At the PBEsol on r2SCAN+rVV10 geometries level, (In, Ta) co-doped CaTiO$_{3}$ perovskite (1 In and 1 Ta on Ti sites per 8 f.u.) (lowest arrangement found, stress-free, space group P1, pseudocubic axes a ≤ b ≤ c) (remark: not checked against measurements) shows an average Born effective charge of O along the a axis of -2.91 e, a mean oxygen dynamical effective charge along the b axis of -2.89 e and an average c-axis Born charge of oxygen of -2.85 e.
According to PBEsol on r2SCAN+rVV10 geometries, a coherent periodic TiO$_{2}$/SnO$_{2}$ multilayer in the anatase structure with (001)-oriented layers (5 and 1 cation planes in turn, stress-free, space group I-4m2, the ideal anatase cell's axes a ≤ b) (remark: not checked against measurements) has an average Born effective charge of O along the a axis of -3.05 e, a mean oxygen dynamical effective charge along the b axis of -3.05 e and an average c-axis Born charge of oxygen of -2.69 e.
According to PBEsol on r2SCAN+rVV10 geometries, rutile TiO$_{2}$ with 1 Ti replaced by Pb and 2 interstitial hydrogen in a supercell of 16 formula units (lowest arrangement found, stress-free, space group P1, the ideal rutile cell's axes a ≤ b) (remark: not checked against measurements; the rutile cell can't hold a distortion that may lower it) has an average Born effective charge of O along the a axis of -2.91 e, a mean oxygen dynamical effective charge along the b axis of -2.94 e, an average c-axis Born charge of oxygen of -3.44 e, an average Born effective charge of H along the a axis of 0.81 e, a mean hydrogen dynamical effective charge along the b axis of 0.53 e and an average c-axis Born charge of hydrogen of 0.40 e.